Computed values

When a threefold-coordinated Si with two C and one N neighbours and an unpaired dangling bond, near the nitrided SiO$_2$/4H-SiC(11$\bar{2}$0) interface (interface 1, depth 0.7 Å on the 4H-SiC side) is calculated with HISS (remark: one site in one model; the same calculation in HSE06 failed its lab check), the +1/0 CTL referenced to the 4H-SiC VBM is 1.64 eV and the 0/-1 CTL referenced to the 4H-SiC VBM is 3.22 eV.